Calculated properties

- tetragonal ZnMnS$_2$ (No. 122): PBE net spin moment 0.00 μB per atom
- Zr2TaB6 (P6/mmm): r²SCAN formation energy from the elements -0.94 eV per atom
- orthorhombic Na$_2$MgSe$_2$ (No. 60): HSE06 calculated band gap E$_g$ 3.20 eV
- CsNaFe2O4 (Pc): r²SCAN net spin moment 0.00 μB per atom
- rhombohedral PbCdF$_6$ (No. 148): r²SCAN V/N 15.6 Å^3/atom
- cubic Pt$_3$Ga$_3$Ge$_4$ (No. 229), no spin: r2SCAN+rVV10 V/N 16.9 Å^3/atom
- monoclinic Na$_2$CdTiS$_4$ (No. 13): r2SCAN+rVV10 net spin moment 0.00 μB per atom
- LiNdS2 (Pm): r²SCAN E$_{compound}$ − E$_{competing}$ phases 75 meV/atom